Computed values

| Compound | System | Functional | Remark | Result |
|---|---|---|---|---|
| HfAl2O5 in non-crystalline form | one He atom, most stable site in a single supercell, center 2.37 Å from the nearest unperturbed host atom, shortest guest–host distance d(He–O) = 2.41 Å, static | r²SCAN+rVV10 | a learned potential made the glass | net charge on the He atom by Bader partitioning -0.04 e; maximum displacement magnitude among the glass matrix atoms 0.07 Å; strain energy stored in the glass 0.02 eV |
| gaseous BI | name: boron monoiodide | ωB97M-V//ωB97X-D3(BJ) | - | E(cation, optimized) − E(cation, neutral geometry) -0.23 eV; ΔE_relax (anion, neutral geometry → anion geometry) -0.21 eV |
| am-InGaZnO4 | Ga atom (bonded to 4 O; 3.65 Å from the defect) at interstitial H (charge -1; as a hydroxyl; nearest metals Ga at 2.5 Å, Zn at 2.7 Å, In at 3.0 Å, In at 3.2 Å and Zn at 3.6 Å) | LAK on r²SCAN geometries | such values missed their lab check; a learned potential made the glass; metals trap two of the electrons, and in HSE06 such forms are almost never as stable as charge +1; includes a lasting rearrangement of the glass | gallium-71 quadrupolar coupling C_Q -9.4 MHz |
| surface reaction Cp_ad → cyclo[CCHCHCHCH]_ad + H_ad on IrAl(110) terminated by Al and Ir | - | harmonic transition-state theory on rev-vdW-DF2 | this method missed its lab check on barriers | lg(k_fwd/s⁻¹) at 200 °C 4.9; lg(k_fwd/s⁻¹) at 300 °C 6.4; lg(k_fwd/s⁻¹) at 400 °C 7.4; log10 of the reverse rate constant in s⁻¹ at 300 °C, per site at unit coverages 8.0 |